Simulation summary

## cubic diamond (C), substitutional iron impurity, charge state +1, S = 1/2, approximately D$_{2d}$ symmetry
PBEsol on HSE06 geometries results
remark: not a gapped ground state in this method
net spin on all the C atoms: 0.28 electrons
net spin on all the Fe atoms: 0.72 electrons

## non-crystalline Ga-Zn oxide of metal composition Ga:Zn = 1:2, Zn atom (bonded to 4 O; 3.25 Å from the defect) at an O vacancy holding one H (charge +1; as H on metal; the missing O was bonded to 1 Ga and 3 Zn; nearest metals Zn at 1.7 Å, Zn at 2.3 Å, Zn at 2.5 Å, Zn at 2.6 Å and Ga at 3.3 Å)
r²SCAN results
remark: not checked against measurements; a learned potential made the glass; includes a lasting rearrangement of the glass; without the cell's charged background, about 0.2 eV higher per unit of positive charge; with the core hole its sign may differ
initial-state Zn 1s binding-energy shift (relative to its element's mean in the defect-free film): -0.15 eV
initial-state Zn 1s binding-energy shift (relative to the same atom without the defect): 0.28 eV

## amorphous Al2O3 on β-Ga2O3(-201), O atom (bonded to 3 Al at 1.76 to 1.84 Å; 2.4 Å from the defect's centre; 1.0 Å into the amorphous Al2O3 from the interface) at an O vacancy (charge 0; 1.9 Å into the amorphous Al2O3 from the interface) in a stack
PBEsol ΔSCF on HSE06 geometries results
remark: atoms' shifts narrowly missed their lab check; one small model of the interface; the glass has partly ordered; includes this model's interface dipole
core-level O 1s binding-energy shift (relative to the mean line inside the β-Ga2O3 without the defect): -0.37 eV
initial-state part of the O 1s shift (relative to the mean line inside the β-Ga2O3 without the defect): -1.05 eV
final-state (screening) part of the O 1s shift (relative to the mean line inside the β-Ga2O3 without the defect): 0.68 eV

## W replacing Al at the coincidence interface of NiAl(110) with O-terminated α-quartz SiO$_{2}$(0001), substituting on the most open Al site, one solute atom per 1.74 nm², matched at 15:8 surface cells, rotated by 30°, SiO$_{2}$ strained by 2.9% and 0.8%
r²SCAN results
remark: not checked against measurements; an idealized interface, with no sites tried inside the SiO2; the partner has distorted
segregation energy from a substitutional site in bulk NiAl (negative if bound): 0.14 eV

## NH$_{2}$ adsorbate on Ge(110) with a complete Ge–H termination layer, adsorbed without dissociation, 0.74/nm²
r²SCAN+rVV10 results
remark: at best metastable, as a reacted form is lower in r2SCAN+rVV10; a bond of the surface opens
deformation energy of the surface: 1.92 eV
deformation energy of the adsorbate: 0.02 eV
interaction energy of the deformed adsorbate and surface: -2.93 eV
nonlocal dispersion term of the adsorption energy: -0.05 eV
zero-point energy change on adsorption: 0.18 eV
highest harmonic wavenumber of the adsorbate: 3584 cm-1

## β-Ga$_{2}$O$_{3}$ [C2/m, #12], oxygen–zirconium defect pair (O$_\text{i}$–Zr$_\text{Ga}$), most stable geometry for each charge state
HSE results
remark: not checked against measurements
lowest principal value of the elastic dipole (positive if it expands the crystal) (charge -1, Fermi level at the valence band top): 17.5 eV
middle principal value of the elastic dipole (positive if it expands the crystal) (charge -1, Fermi level at the valence band top): 23.3 eV
highest principal value of the elastic dipole (positive if it expands the crystal) (charge -1, Fermi level at the valence band top): 23.8 eV

## interstitial O near the interface of amorphous Al2O3 on amorphous InGaZn4O7, 5.1 Å into the amorphous Al2O3 from interface 1, bonded to 3 Al at charge 0, bonded to 3 Al at charge -2
TASK results
remark: one site in one model; the defect moves or rebonds away from this site; not converged with the cell's size; the same calculation in HSE06 missed its lab check
transition level above valence band of amorphous InGaZn4O7 (-1/-2): 1.13 eV

## amorphous Si$_{40}$C$_{44}$H$_{60}$ (SiC:H, [H] = 42 at.%), reaction Si-C + H2S → Si-SH + H-C of one molecule with one Si-C bond, at one 1.9 Å bond picked for a low transition state, with the attacked Si bonded to 4 C, and the leaving C to 4 Si at angles of 86°, 121° and 122° to the bond, at the transition state
r²SCAN+rVV10 results
remark: the glass is a bond-switching model
distance from the attacked Si to the leaving C: 2.28 Å
distance from the attacked Si to the molecule's S: 2.66 Å
distance from the molecule's S to the transferred H: 2.03 Å
distance from the leaving C to the transferred H: 1.14 Å

## CH4 adsorbed on Al-terminated Ni2Al3(10-11)
detailed balance with unit sticking on optB88-vdW//rev-vdW-DF2 results
remark: the same calculation in rev-vdW-DF2 missed its lab check on binding energies
log10 of the desorption rate constant in s⁻¹ (200 °C): 10.8
log10 of the desorption rate constant in s⁻¹ (300 °C): 10.9
log10 of the desorption rate constant in s⁻¹ (400 °C): 11.0

## tetragonal SrTiO3 [I4/mcm], Tc on Ti's site, charge +1, spin 1, about C1 symmetry, nucleus: O with 1 Tc at 1.93 Å, 1 Ti at 2.04 Å and 2 Sr at 2.69 Å, 1.93 Å from the atom with the most spin
r²SCAN on HSE06 geometries results
remark: some of the distortion may be the host's own
quadrupole coupling eQVzz/h of ¹⁷O: -2.16 MHz
net spin on the atom (in its Voronoi cell): 0.060 electrons

## Ru(tmm)(CO)$_{3}$* → Ru(CO)$_{3}$* + tmm* on Ru(10$\bar{1}$5) with 11.8 H per nm² preadsorbed, 1.69 nm² cell, tmm: trimethylenemethane
harmonic transition-state theory on rev-vdW-DF2 results
remark: this method missed its lab check on clean surfaces' barriers; may be too fast, as any rise to the separated fragments isn't counted
log10 of the reaction probability per collision from the gas (300 °C, if the layer doesn't block it): 0.0

## amorphous In-Ga oxide (In:Ga = 2:1), O atom (bonded to 2 In and 1 Ga; 3.06 Å from the defect) at interstitial H (charge -1; as H on metal; nearest metals Ga at 1.6 Å, In at 2.3 Å, In at 2.9 Å, In at 3.5 Å and In at 3.6 Å)
LAK on r²SCAN geometries results
remark: such values missed their lab check; a learned potential made the glass; usually not the lowest form at this charge; includes a lasting rearrangement of the glass
quadrupole coupling C_Q of ¹⁷O: 5.01 MHz

## the gas-phase dissociative electron attachment e⁻ + MoCl4(NCMe) → MoCl3(NCMe)⁻ (rearranged) + Cl, NCMe: acetonitrile
r²SCAN-D4//ωB97X-D3(BJ) results
remark: not checked against measurements
thermochemical threshold energy at 0 K: 1.03 eV

## wurtzite GaN, scandium–manganese defect pair (Sc$_\text{Ga}$–Mn$_\text{Ga}$), charge +2, spin 1, about Cs symmetry, nucleus: Sc with 4 N at 2.04 to 2.14 Å, part of the defect, 3.18 Å from the atom with the most spin
DD-PBE0 on HSE06 geometries results
remark: transition-metal guests' couplings missed their lab check
isotropic ⁴⁵Sc hyperfine coupling a: 8.93 MHz
axial ⁴⁵Sc hyperfine coupling b (A∥ = a + 2b): 0.87 MHz

## the gas-phase insertion RhCl(CO)2 + SiHCl → Rh(SiHCl2)(CO)2
PBE0-D3(BJ)//ωB97X-D3(BJ) results
remark: the same calculation in ωB97M-V missed its lab check on transition metals' reaction enthalpies; an atom bridges the metal and another atom in the product
reaction enthalpy at 298 K: -280.4 kJ/mol

## gaseous CuCp(PH3), name: (cyclopentadienyl)(phosphine)copper
G0W0@ωB97X-D3(BJ)//ωB97X-D3(BJ) results
remark: not checked against measurements
binding energy of occupied level 7 (counted from the highest, with levels of like energy grouped): 13.1 eV
binding energy of occupied level 8 (counted from the highest, with levels of like energy grouped): 13.3 eV
binding energy of occupied level 9 (counted from the highest, with levels of like energy grouped): 14.7 eV
binding energy of occupied level 10 (counted from the highest, with levels of like energy grouped): 16.8 eV
binding energy of occupied level 11 (counted from the highest, with levels of like energy grouped): 17.3 eV
binding energy of occupied level 12 (counted from the highest, with levels of like energy grouped): 21.7 eV

## bare (0001)-oriented titanium surface, ordered monolayer of the thiol C4H10S (R-SH → RS* + ½ H2, R = butyl)
rev-vdW-DF2 results
remark: not checked against measurements; r2SCAN+rVV10's magnetism here may be an artefact; a small difference, which magnifies errors; at one density or more, without spin, though the layer may be magnetic
reaction energy per added molecule (on going from 3.85 to 4.49 per nm², negative if favourable): -1.9 eV
reaction energy per added molecule (on going from 4.49 to 5.39 per nm², negative if favourable): -3.5 eV

## wurtzite ZnO [P6$_{3}$mc, #186], copper–aluminum defect pair (Cu$_\text{Zn}$–Al$_\text{Zn}$), charge 0, C1 symmetry, local vibrational mode: the 2nd highest of 7, mainly a stretch of O-Al
HSE06 at r²SCAN's lattice results
remark: its lab check passed, but had no case like this; the structure may be metastable in r2SCAN
harmonic wavenumber: 688 cm-1

## gaseous TiHF, name: fluorohydridotitanium
binary-encounter-Bethe (BEB) theory on G0W0 levels//ωB97X-D3(BJ) results
remark: not checked against measurements
total electron-impact ionization cross section at 50 eV: 5.52 Å²
total electron-impact ionization cross section at 70 eV: 5.91 Å²
total electron-impact ionization cross section at 100 eV: 5.91 Å²
total electron-impact ionization cross section at 200 eV: 4.98 Å²
total electron-impact ionization cross section at 500 eV: 3.11 Å²
total electron-impact ionization cross section at 1000 eV: 1.94 Å²

## freestanding (110)-oriented nonpolar Pbcn Hf$_{0.5}$Zr$_{0.5}$O$_{2}$ thin film with a thickness of 4 cation layers, 3 H$_{2}$O adsorbed on each side of the slab per 39 Å² cell, Hf and Zr on alternating planes, indexed to a 5.0 × 5.7 × 5.2 Å bulk cell
r²SCAN on r²SCAN+rVV10 geometries results
remark: not checked against measurements
energy of the crystal that it was cut from relative to the bulk monoclinic (P21/c) phase: 107.5 meV per cation

## zinc-blende AlAs [F-43m], Ge on As's site, charge +1, 2 unpaired electrons, no free-carrier scattering, 1e20 defects/cm³
HSE06 (partly with r²SCAN force constants) + T-matrix and Boltzmann transport results
remark: the same calculation in r2SCAN missed its lab check on dopants that give free carriers; the defect's scattering is probably a little low; leaves out scattering by the defect's spin or reorientation; rough, as its electronic state depends on the k-points
lattice thermal conductivity at 300 K (with only the defect's force-constant change): 31.4 W/(m K)

## the aqueous cleavage of the Si-Si bond of SiH3-SiH3 (a cluster model of silicon) by HF2⁻, 4 further explicit waters, etchant at 1 mol/L, associative path
ωB97M-V/SMD//B3LYP-D4 results
remark: this method missed its lab check
Gibbs energy of the reactant complex relative to the separated reactants (25 °C): 27.9 kJ/mol
Gibbs energy of the first transition state relative to the separated reactants (Si-F forms, 25 °C): 70.8 kJ/mol
Gibbs energy of the first intermediate relative to the separated reactants (adduct, 25 °C): 60.6 kJ/mol
Gibbs energy of the second intermediate relative to the separated reactants (with the bond broken and a new group on the center, 25 °C): 86.9 kJ/mol
Gibbs energy of the third transition state relative to the separated reactants (2 H transfers, 25 °C): 97.0 kJ/mol
Gibbs energy of the product complex relative to the separated reactants (25 °C): -78.9 kJ/mol

## V_O filled by one H in amorphous In-Y-O, In:Y = 5:1, site mean
HSE results
remark: a learned potential made the glass; not checked against measurements
reaction energy per H of filling the vacancy from H2 gas (negative if favourable) (charge 0 when empty and +1 when filled, Fermi level at the conduction band minimum): -0.38 eV
reaction energy per H of filling the vacancy from H2 gas (negative if favourable) (charge +2 when empty and +1 when filled, Fermi level at the conduction band minimum): -0.11 eV

## α-cristobalite SiO2(101) with 4.9 single silanols per nm², band of the Si-O stretch of O bonded to Hf and Si (mixed with the Hf-O stretch of O bonded to Hf and Si; one mode per cell) at the reacting site after the step O-H* + HfI4 → O-HfI3* + HI, 1.6 nm² cell
rev-vdW-DF2 results
remark: the product may have lower forms
mean length of the stretching bonds: 1.633 Å

## sapphire (Al$_{2}$O$_{3}$), vacancy–hafnium defect pair (v$_\text{O}$–Hf$_\text{Al}$), charge 0, spin 1/2, about C1 symmetry, nucleus: O with 3 Al at 1.83 to 1.96 Å and 1 Hf at 2.14 Å, 2.14 Å from the atom with the most spin
r²SCAN on HSE06 geometries results
remark: in a test radical the isotropic part was over 25% off the all-electron value
isotropic ¹⁷O hyperfine coupling a: -18.6 MHz
axial ¹⁷O hyperfine coupling b (A∥ = a + 2b): -6.22 MHz

## clean AlN(10-10), neutral Y atom on Al's site, 1.23 nm² cell
HSE06-D3(BJ)//r²SCAN+rVV10 results
remark: r2SCAN+rVV10 missed its lab check; includes a rearrangement of the surface
segregation energy from the sixth atomic layer to the third atomic layer (negative if favourable): -0.36 eV

## non-crystalline In-Zn oxide of metal composition In:Zn = 2:1, O atom (bonded to 2 In and 1 Zn; 3.84 Å from the defect) at interstitial H (charge +1; as a hydroxyl; nearest metals In at 2.6 Å, In at 2.7 Å, In at 3.0 Å, In at 3.1 Å and In at 3.1 Å)
r²SCAN results
remark: not checked against measurements; a learned potential made the glass; includes a lasting rearrangement of the glass; without the cell's charged background, about 0.2 eV higher per unit of positive charge; with the core hole its sign may differ
initial-state O 1s binding-energy shift (relative to its element's mean in the defect-free film): -0.63 eV
initial-state O 1s binding-energy shift (relative to the same atom without the defect): 0.34 eV

## antipolar orthorhombic (Pbca) HfO$_{2}$ with Sr on 3.12% of cation sites, compensating vacancies on 1.56% and uncompensated vacancies on 1.56% of O sites, fully relaxed, single Hf$_{31}$SrO$_{62}$ SQS
HSE06 on r²SCAN+rVV10 geometries results
remark: not checked against measurements
energy relative to the polar Pca21 phase: -14.1 meV per formula unit

## beta-Si$_{3}$N$_{4}$, hydrogen–vacancy defect pair (H$_\text{i}$–v$_\text{Si}$), total spin moment of 0 μB in the -1 charge state and 1 μB in the -2 charge state, with a metastable structure in the -1 charge state
r²SCAN results
remark: a lower electronic state was found; one charge is never the lowest (negative U); this method missed its lab check
transition level above valence band (-1/-2): 0.63 eV
transition level below conduction band (-1/-2): 4.36 eV

## bare TiN(100), one impact of a neutral 35 eV Ar atom, incident along the normal, aimed at a point 0.1 Å from the highest Ti atom, on a line that passes 0.10 Å from Ti 0.2 Å below the top and 0.10 Å from N 2.2 Å below the top, slab at 0 K
r²SCAN molecular dynamics results
remark: not checked against measurements; one trajectory, not a mean
kinetic energy of the reflected Ar: 3.54 eV
share of its energy that the reflected Ar keeps: 10.1 %
exit angle of the reflected Ar (from the normal): 8 degrees
scattering angle of the reflected Ar (from its incident direction): 172 degrees

## amorphous HfO2 on amorphous InGa3Zn2O8, O atom (bonded to 1 Zn at 1.93 Å and 2 Hf at 2.02 to 2.15 Å; 3.5 Å from the defect's centre; 1.9 Å into the amorphous HfO2 from the interface) at an O vacancy (charge 0; 1.1 Å into the amorphous HfO2 from the interface) in a stack
HSE06 ΔSCF results
remark: atoms' shifts narrowly missed their lab check; one small model of the interface
core-level O 1s binding-energy shift (relative to the same atom without the defect): -0.11 eV

## non-crystalline In-Zn oxide of metal composition In:Zn = 5:1, O atom (of a hydroxyl; neighbours In at 2.17 Å (which has 6 O), In at 2.25 Å (6 O), In at 2.25 Å (5 O); H at 0.987 Å; 0.99 Å from the defect) at interstitial H (charge +1; as a hydroxyl; nearest metals In at 2.6 Å, In at 2.7 Å, In at 2.7 Å, In at 2.8 Å and In at 2.8 Å)
r²SCAN results
remark: such values missed their lab check; a learned potential made the glass
quadrupole coupling C_Q of ¹⁷O: -5.08 MHz
field-gradient asymmetry η: 0.28